PtSSe (P-3m1), sheet, 2 layers | r²SCAN+D3(BJ) (remark: doubtful) | ionization potential (IP) 6.23 eV
PbHfO3(010) slab (P2_1/m), 10.3 Å film | DFT (LDA) | ionization potential (IP) 5.48 eV
CdHg4S2Se3(100) slab (I-4m2), 6.4 Å film | hybrid DFT (HSE06) | ionization potential (IP) 5.80 eV
PbSn2SSe2(110) slab (I4/mmm), 14.8 Å film | DFT (LDA) | ionization potential (IP) 4.16 eV
ScTlGeCl6(11-20) slab (P312), 10.0 Å film | HSEsol | ionization potential (IP) 7.31 eV
Mg2CdN2(110) slab (I4/mmm), 6.6 Å film | hybrid DFT (HSE06) | ionization potential (IP) 4.73 eV
YBiV2O8 (I-4m2), (100) surface, 3.6 Å film | DFT-PBEsol | ionization potential (IP) 7.05 eV
Bi2SSe2(001) slab (Pnma), 17.3 Å film | DFT-PBEsol | ionization potential (IP) 5.28 eV
AcTlI, neutral Tl-on-I antisite in a sheet, 24-atom cell | DFT (r2SCAN) | ionization potential (IP) 3.92 eV
KNaPdS2 (Cmc21), (010) surface, 11.0 Å film | HISS | ionization potential (IP) 4.59 eV
Rh2WO6(001) slab (P4_2/mnm), 9.0 Å film | hybrid DFT (HSE06) (remark: doubtful: this k-mesh is coarse for a metal) | ionization potential (IP) 4.53 eV
Cs2PdBi2(010) slab (Cmcm), 7.6 Å film | r²SCAN+D3(BJ) | ionization potential (IP) 2.42 eV
FrTl2Cl3(100) slab (I4/mmm), 4.7 Å film | hybrid DFT (HSE06) | ionization potential (IP) 6.07 eV
rock salt NdN(110) slab, 3.5 Å film | hybrid DFT (HSE06) | ionization potential (IP) 2.48 eV
NaBeP (P-6m2), (11-20) surface, 3.7 Å film | DFT (LDA) | ionization potential (IP) 3.43 eV
Si2Se, selenium-site bismuth (BiSe) in a sheet, 1 in 16 | r²SCAN+rVV10 (remark: doubtful) | ionization potential (IP) 4.79 eV
K3LaBr6(11-20) slab (R-3), 8.2 Å film | SOGGA | ionization potential (IP) 6.05 eV
HfTe(11-20) slab (P-6m2), 7.4 Å film | HSEsol | ionization potential (IP) 3.70 eV
Cd3HgSe4(010) slab (Pmc2_1), 14.9 Å film | DFT-PBEsol | ionization potential (IP) 5.60 eV
SnPt2Se6 (P-31m), sheet, 1 layer | mBEEF | ionization potential (IP) 6.25 eV
In2GaTeSe2, neutral gallium vacancy defect (VGa) (next to 1 In and 3 Te) in a sheet, 36-atom cell | HSEsol (remark: doubtful) | ionization potential (IP) 5.77 eV
YFBr2, bromine-site iodine (IBr) in a sheet, 1 in 18 | DFT-PBEsol | ionization potential (IP) 7.08 eV
In6Ga2TeSe7 (Cm), sheet, 1 layer | r²SCAN+D4+SOC (remark: doubtful) | ionization potential (IP) 5.96 eV
MnSn2O2Cl2 (C2/m), sheet, 2 layers | hybrid DFT (HSE06) (remark: not the ground state) | ionization potential (IP) 6.14 eV
MgB2F8 (C2/m), sheet, 2 layers | mTASK | ionization potential (IP) 11.12 eV
CdZn4S2Te3(11-20) slab (R3m), 8.3 Å film | hybrid DFT (HSE06) | ionization potential (IP) 6.02 eV
Sb4S2SeTe3 (Cm), sheet, 2 layers | HISS+SOC (remark: doubtful) | ionization potential (IP) 6.23 eV
ZnAlAsSe (R3m), (11-20) surface, 6.0 Å film | TASK | ionization potential (IP) 5.77 eV
Cs2LiFeCl6(110) slab (Fm-3m), 7.1 Å film | DFT (r2SCAN) (remark: not the ground state) | ionization potential (IP) 6.91 eV
InGaNSb (Pmn21), (100) surface, 9.6 Å film | hybrid DFT (HSE06) | ionization potential (IP) 5.05 eV
Pb2CdSTe2(11-20) slab (P-3m1), 8.7 Å film | hybrid DFT (HSE06) | ionization potential (IP) 5.15 eV
Mo2S2SeTe, sheet | DFT-PBEsol (remark: doubtful) | ionization potential (IP) 5.12 eV